Calculated properties

Crystal, Symmetry, System, Method, "In Bader charge (one atom, 3.9 Å from the defect center) [e]", "In Bader charge (one atom, 4.3 Å from the defect center) [e]"
bixbyite In2O3, Ia-3, "N on O's site next to W on In's site, charge +2, on the In site with 6 O at 2.13 to 2.23 Å", r²SCAN, 1.94, 1.93